Simulation summary

Task: estimate the transition-state theory on HSE06-D3(BJ)//r²SCAN+rVV10 (no better than guessing on published processes) result for the initial uptake of tricarbonyl(trimethylenemethane)ruthenium after the inhibitor (dimethylamino)trimethylsilane (100 Pa; a layer with a one-molecule gap in each cell wherever it stays) on Si(100)-(2×1):H with one H per dimer atom versus amorphous SiO₂ with 4.1 OH nm⁻² (precursor pressure at the surface 10 Pa) (remark: r2SCAN+rVV10 missed its lab check on sticking probabilities; first steps on ideal surfaces, not a film's selectivity; one patch of a glass that a learned potential made; the limits are for a further step that takes 1 s or no time; the reference surface relaxed to a lower form; the slab has a lower form; this approach missed its lab check on selectivity; uptake on H-terminated Si is rough; uptake on SiO2 is rough).
Answer: lower limit of the log10 uptake rate ratio (H-terminated Si/SiO₂) at 250 °C 2.8 and log₁₀ of the H-terminated Si to SiO₂ uptake-rate ratio at 250 °C (upper limit) 4.2